When SiF2I2* → SiFI2* + F* on the Si-terminated (10-11) surface of hexagonal MoSi2 is calculated with RPBE//rev-vdW-DF2, the transition-state level on the energy profile, with the gas-phase reactant as zero is 1.30 eV.